| compound | symmetry | case | functional | exfoliation energy in HSE06 without a dispersion term [meV/Å²] |
|---|---|---|---|---|
| orthorhombic ClCuTe₂ | Cmce, No. 64 | scheme: MBD-FI, parts: layers | the tool for HSE06 with many-body dispersion | -0.8 |